Simulation summary

C$_{12}$H$_{8}$O$_{14}$Sr$_{2}$ [P$\bar{1}$, No. 2], negative charge carriers (e⁻) / HSE06 + spin-orbit coupling (remark: The electrons are so heavy that they may hop rather than move in bands, which the calculation assumes) / Seebeck coefficient (1e+18 cm⁻³ doping, 600 K) -730 μV/K / Seebeck coefficient (1e+19 cm⁻³ doping, 600 K) -532 μV/K / Seebeck coefficient (1e+20 cm⁻³ doping, 600 K) -332 μV/K / Seebeck coefficient (1e+21 cm⁻³ doping, 600 K) -119 μV/K
Br$_{6}$CdK$_{4}$ [R$\bar{3}$c, No. 167], free holes / HSE06 + spin-orbit coupling (remark: The holes are so heavy that they may hop rather than move in bands, which the calculation assumes) / Seebeck coefficient (1e+18 cm⁻³ doping, 600 K) 783 μV/K / Seebeck coefficient (1e+19 cm⁻³ doping, 600 K) 585 μV/K / Seebeck coefficient (1e+20 cm⁻³ doping, 600 K) 387 μV/K / Seebeck coefficient (1e+21 cm⁻³ doping, 600 K) 189 μV/K
HRbS [P2$_{1}$/m, No. 11], negative charge carriers (e⁻) / HSE06 + spin-orbit coupling / Seebeck coefficient (1e+18 cm⁻³ doping, 600 K) -463 μV/K / Seebeck coefficient (1e+19 cm⁻³ doping, 600 K) -268 μV/K / Seebeck coefficient (1e+20 cm⁻³ doping, 600 K) -104 μV/K
CaMg$_{5}$Se$_{6}$ [C2/m, No. 12], negative charge carriers (e⁻) / HSE06 + spin-orbit coupling / Seebeck coefficient (1e+18 cm⁻³ doping, 600 K) -531 μV/K / Seebeck coefficient (1e+19 cm⁻³ doping, 600 K) -335 μV/K / Seebeck coefficient (1e+20 cm⁻³ doping, 600 K) -160 μV/K / Seebeck coefficient (1e+21 cm⁻³ doping, 600 K) -51 μV/K
Ag$_{3}$LiO$_{2}$ [Ibam, No. 72], free holes / HSE06 + spin-orbit coupling / Seebeck coefficient (1e+18 cm⁻³ doping, 600 K) 623 μV/K / Seebeck coefficient (1e+19 cm⁻³ doping, 600 K) 426 μV/K / Seebeck coefficient (1e+20 cm⁻³ doping, 600 K) 245 μV/K / Seebeck coefficient (1e+21 cm⁻³ doping, 600 K) 117 μV/K
ZnSeO$_{3}$·H$_{2}$O [P2$_{1}$/c, No. 14], free holes / r2SCAN + spin-orbit coupling / Seebeck coefficient (1e+18 cm⁻³ doping, 600 K) 792 μV/K / Seebeck coefficient (1e+19 cm⁻³ doping, 600 K) 594 μV/K / Seebeck coefficient (1e+20 cm⁻³ doping, 600 K) 396 μV/K / Seebeck coefficient (1e+21 cm⁻³ doping, 600 K) 200 μV/K
ordered Mg$_{0.25}$Cd$_{0.75}$O [Cmmm, No. 65], negative charge carriers (e⁻) / r2SCAN + spin-orbit coupling (remark: The undoped crystal's own electrons and holes change the coefficient by 10 μV/K or more up to 10¹⁸ per cm³ at 600 K and up to 10¹⁹ at 900 K, and the second set's often at heavier doping and lower temperature too. Those values hang on the gap, and on giving electrons and holes the same relaxation time. r2SCAN usually makes a gap too narrow. HSE06 gives these bands a gap of 1.33 eV) / Seebeck coefficient (1e+18 cm⁻³ doping, 600 K) -329 μV/K / Seebeck coefficient (1e+19 cm⁻³ doping, 600 K) -188 μV/K / Seebeck coefficient (1e+20 cm⁻³ doping, 600 K) -59 μV/K
Nb$_{6}$O$_{16}$Sr [Amm2, No. 38], negative charge carriers (e⁻) / HSE06 + spin-orbit coupling / Seebeck coefficient (1e+18 cm⁻³ doping, 600 K) -648 μV/K / Seebeck coefficient (1e+19 cm⁻³ doping, 600 K) -450 μV/K / Seebeck coefficient (1e+20 cm⁻³ doping, 600 K) -256 μV/K / Seebeck coefficient (1e+21 cm⁻³ doping, 600 K) -79 μV/K
ordered Ga$_{0.25}$Al$_{0.75}$Sb [P$\bar{4}$3m, No. 215], free holes / r2SCAN + spin-orbit coupling (remark: The undoped crystal's own electrons and holes change the coefficient by 10 μV/K or more up to 10¹⁸ per cm³ at 900 K, and the second set's often at heavier doping and lower temperature too. Those values hang on the gap, and on giving electrons and holes the same relaxation time. r2SCAN usually makes a gap too narrow. HSE06 gives these bands a gap of 0.90 eV) / Seebeck coefficient (1e+18 cm⁻³ doping, 600 K) 517 μV/K / Seebeck coefficient (1e+19 cm⁻³ doping, 600 K) 327 μV/K / Seebeck coefficient (1e+20 cm⁻³ doping, 600 K) 153 μV/K / Seebeck coefficient (1e+21 cm⁻³ doping, 600 K) 55 μV/K
AlF$_{7}$MgNa$_{2}$ [Imma, No. 74], free holes / HSE06 + spin-orbit coupling (remark: The holes are so heavy that they may hop rather than move in bands, which the calculation assumes) / Seebeck coefficient (1e+18 cm⁻³ doping, 600 K) 850 μV/K / Seebeck coefficient (1e+19 cm⁻³ doping, 600 K) 652 μV/K / Seebeck coefficient (1e+20 cm⁻³ doping, 600 K) 454 μV/K / Seebeck coefficient (1e+21 cm⁻³ doping, 600 K) 256 μV/K
Sr2SiS4 [P21/m], electrons / r2SCAN + spin-orbit coupling / Seebeck coefficient (1e+18 cm⁻³ doping, 600 K) -585 μV/K / Seebeck coefficient (1e+19 cm⁻³ doping, 600 K) -388 μV/K / Seebeck coefficient (1e+20 cm⁻³ doping, 600 K) -200 μV/K / Seebeck coefficient (1e+21 cm⁻³ doping, 600 K) -69 μV/K
Ga$_{2}$Se$_{4}$Zn [P$\bar{4}$2m, No. 111], free holes / r2SCAN + spin-orbit coupling / Seebeck coefficient (1e+18 cm⁻³ doping, 600 K) 680 μV/K / Seebeck coefficient (1e+19 cm⁻³ doping, 600 K) 483 μV/K / Seebeck coefficient (1e+20 cm⁻³ doping, 600 K) 292 μV/K / Seebeck coefficient (1e+21 cm⁻³ doping, 600 K) 134 μV/K
P$_{3}$RhSi$_{3}$ [P2$_{1}$, No. 4], free holes / HSE06 + spin-orbit coupling / Seebeck coefficient (1e+18 cm⁻³ doping, 600 K) 652 μV/K / Seebeck coefficient (1e+19 cm⁻³ doping, 600 K) 454 μV/K / Seebeck coefficient (1e+20 cm⁻³ doping, 600 K) 259 μV/K / Seebeck coefficient (1e+21 cm⁻³ doping, 600 K) 90 μV/K
P$_{2}$SrZn$_{2}$ [P$\bar{3}$m1, No. 164], negative charge carriers (e⁻) / HSE06 + spin-orbit coupling / Seebeck coefficient (1e+18 cm⁻³ doping, 600 K) -616 μV/K / Seebeck coefficient (1e+19 cm⁻³ doping, 600 K) -418 μV/K / Seebeck coefficient (1e+20 cm⁻³ doping, 600 K) -228 μV/K / Seebeck coefficient (1e+21 cm⁻³ doping, 600 K) -84 μV/K
CaSc2O4 [Pnma], electrons / r2SCAN + spin-orbit coupling / Seebeck coefficient (1e+18 cm⁻³ doping, 600 K) -603 μV/K / Seebeck coefficient (1e+19 cm⁻³ doping, 600 K) -406 μV/K / Seebeck coefficient (1e+20 cm⁻³ doping, 600 K) -215 μV/K / Seebeck coefficient (1e+21 cm⁻³ doping, 600 K) -67 μV/K
galena (PbS) [Fm-3m], holes / HSE06 + spin-orbit coupling / Seebeck coefficient (1e+18 cm⁻³ doping, 600 K) 225 μV/K / Seebeck coefficient (1e+19 cm⁻³ doping, 600 K) 232 μV/K / Seebeck coefficient (1e+20 cm⁻³ doping, 600 K) 105 μV/K